Computed values

## CaRhAs (P-6m2, no. 187)
SevenNet-l3i5 (machine-learned potential) results
energy of formation: -0.85 eV per atom

## Cd2GeSn3Se6 (C2/m, no. 12)
DFT-PBEsol results
energy of formation: -0.40 eV per atom

## CaCu2O4 (Pmna)
DFT (r2SCAN) results
energy of formation: -1.46 eV per atom

## CdBi2PbO6 (R3, no. 146)
DFT-PBEsol results
energy of formation: -1.11 eV per atom

## Sn3Pb5 (P-43m)
PET-OMat-S (machine-learned potential) results
energy of formation: 0.19 eV per atom

## Hf5C2Ge2Sn (R3m)
hybrid DFT (HSE06) results
energy of formation: -0.08 eV per atom

## Lu5ScBi3Te3 (Cm, no. 8)
DFT-PBEsol results
energy of formation: -0.96 eV per atom

## ZrPdGe (P-6m2, no. 187)
DFT (r2SCAN) results
energy of formation: -0.84 eV per atom

## stannite Cu2CdSnTe4
MACE-MPA-0 (machine-learned potential) results
energy of formation: -0.25 eV per atom

## KLaTi2O6 (Imm2)
DFT-PBEsol results
energy of formation: -3.11 eV per atom

## Ta2HfC3 (Immm, no. 71)
RPA@r2SCAN results
energy of formation: -0.86 eV per atom

## LaPdAs (F-43m, no. 216)
SCAN+rVV10 results
energy of formation: -1.19 eV per atom